Calculated properties

isolated Ta adatom on Mo(110) under 3% biaxial compressive strain
functional: r2SCAN+rVV10
distance to the nearest Mo atom (at its lowest site): 2.49 Å
height above the clean surface's outermost atom (at its lowest site): 1.94 Å
Bader charge (at its lowest site): 0.29 e
magnitude of its Hirshfeld spin moment (at its lowest site): 0.00 μB